compound	system	method	remark	E_rem, lowest value among the sites found, any ligands sourced from the surface [eV]
rearranged form of bare C54-TiSi2(001), after adsorbing 3.8 Br per nm²	removal of one surface atom as TiBr(g), 1.57 nm² cell	RPBE//r²SCAN+rVV10	not checked against measurements; a rebuilt layer, which a real surface needn't reach; an upper bound	5.26